First-principles data

## SiH3 on Co/Si-terminated CoSi(100) at an initial Co adatom coverage of 20.5 × 10¹⁴ cm⁻², 1.17 nm² surface supercell
rev-vdW-DF2 results
remark: this method missed its lab check on clean surfaces; an adsorbed state may be short-lived
formation energy w.r.t. SiH4(g) + H2(g): -2.15 eV
change in adsorption energy relative to the clean surface (positive = weaker binding): -0.94 eV

## Ru(acac)2(CO) adsorbed on Ru/Si-terminated CsCl-type RuSi(110), acac: acetylacetonate
optB88-vdW//rev-vdW-DF2 results
remark: the same calculation in rev-vdW-DF2 missed its lab check
ΔE_f [Ru(s), CH4(g), H2O(g), H2(g) reference]: 10.45 eV

## Cl on O's site in amorphous In-Ga-Zn oxide (In:Ga:Zn = 2:1:1), at an O site originally bonded to In at 2.02 Å, In at 2.06 Å, In at 2.12 Å, Fermi level at the conduction band minimum, against ½Cl2 and ½O2
r2SCAN results
remark: a learned potential made the glass; not checked against measurements; one site in one model
E_form, charge state +1: 1.66 eV

## Ir adatom on fcc Ir(331), unreconstructed surface
PBEsol results
remark: not checked against measurements
energy of formation relative to the bulk: 0.85 eV

## SiCl on the Si-precovered (4.8 atoms nm⁻²), Si-terminated tetragonal MoSi2(112) surface, 1.24 nm² surface supercell
r²SCAN+rVV10//rev-vdW-DF2 results
remark: the same calculation in rev-vdW-DF2 missed its lab check on clean surfaces
ΔE_f (vs. SiH4(g), HCl(g), H2(g)): -1.68 eV

## an interstitial O2 molecule in amorphous In-Zn oxide (In:Zn = 1:2), at a site beside a void where it rests at charge 0 as a triplet O2 molecule, with O bonded to In at 2.38 Å, and O bonded to In at 2.57 Å, Fermi level at the conduction band minimum, against O2 gas
DD-PBE0 results
remark: a learned potential made the glass; not checked against measurements, and a related check on crystals missed; without dispersion; one site in one model
E_form, charge state 0: 1.45 eV
E_form, charge state -1: 0.21 eV
E_form, charge state -2: -0.07 eV

## CH3CH(CH2)CH3 on Al/Sc-terminated Al3Sc(111)
RPBE//rev-vdW-DF2 results
remark: the same calculation in rev-vdW-DF2 missed its lab check
formation energy w.r.t. CH4(g) + H2(g): 3.38 eV

## RuO(CH2CHCHCH2)/Ru(10-11) adsorption system
r²SCAN+rVV10//rev-vdW-DF2 results
remark: the same calculation in rev-vdW-DF2 missed its lab check
ΔE_f [Ru(s), CH4(g), H2O(g), H2(g) reference]: 2.67 eV

## CH3NCN adsorbate on CoSi2(111), Si-terminated
RPBE//rev-vdW-DF2 results
remark: the same calculation in rev-vdW-DF2 missed its lab check
ΔE_f (vs. CH4(g), NH3(g), H2(g)): 4.26 eV

## O vacancy near the amorphous HfO2/amorphous InGaZnO4 interface, 0.0 Å into the amorphous HfO2 from interface 1, at a site bonded to 2 Hf + 1 In + 1 Zn, Fermi level at the VBM of amorphous InGaZnO4, against O2 molecules
r2SCAN results
remark: one site in one model; includes a wider rearrangement of the stack; not converged with the cell's size; a lower structure may be missing; not checked against measurements
E_form(q = +2): -1.42 eV

## SiCl/t-WSi2(112) (Si-terminated)
RPBE//rev-vdW-DF2 results
remark: the same calculation in rev-vdW-DF2 missed its lab check
ΔE_f (vs. SiH4(g), HCl(g), H2(g)): -0.64 eV

## CH3CCH2 adsorbed on Si-terminated NiSi2(111)
r²SCAN+rVV10//rev-vdW-DF2 results
remark: the same calculation in rev-vdW-DF2 missed its lab check
formation energy w.r.t. CH4(g) + H2(g): 2.62 eV

## oxygen interstitial (O_i) in a-In-Ga-Zn-O with In:Ga:Zn = 5:1:3, at a site where it rests at charge 0 as a peroxide ion, with O bonded to Zn at 2.02 Å, Zn at 2.03 Å, In at 2.40 Å, and O bonded to In at 2.13 Å, In at 2.14 Å, Fermi level at the conduction band minimum, against ½O2
HSE06 results
remark: a learned potential made the glass; not checked against measurements, and a related check on crystals missed; one site in one model
E_form, charge state 0: 0.89 eV

## SiH3SiH2 adsorbed on the Si-precovered (2.6 nm⁻²), Ni/Si-terminated (111) surface of NiSi, 1.16 nm² surface supercell
optB88-vdW//rev-vdW-DF2 results
remark: the same calculation in rev-vdW-DF2 missed its lab check on clean surfaces
formation energy w.r.t. SiH4(g) + H2(g): -0.74 eV
change in adsorption energy relative to the clean surface (positive = weaker binding): 0.26 eV

## chlorine incorporated in place of oxygen in an amorphous In-Zn-O network (In-to-Zn ratio of 1 to 1), site average, E_F at the conduction-band edge, referenced to ½Cl2 and ½O2
HISS results
remark: a learned potential made the glass; not checked against measurements; the sites that gave a value needn't be typical; some sites trap no further electrons; some of its traps are shallow in r2SCAN, and may ionise in a larger cell
E_form, charge state -1: 3.19 eV

## SiH adsorbed at the Si-terminated (011) face of MnP-structured RhSi, with axes b < a < c
RPBE//rev-vdW-DF2 results
remark: the same calculation in rev-vdW-DF2 missed its lab check
formation energy w.r.t. SiH4(g) + H2(g): -0.37 eV